Formula & System & Method & Remark & Mixing enthalpy ΔH_mix with respect to In2GaSe3 and In2GaS3 in the same 2D structure [meV per atom] \\
\hline
In4Ga2SeS5 & ultrathin sheet & PBEsol & doubtful: it includes the strain energy of another functional's geometry & 0.349 \\
In4Ga2Se3S3 & ultrathin sheet & PBE & - & 5.534 \\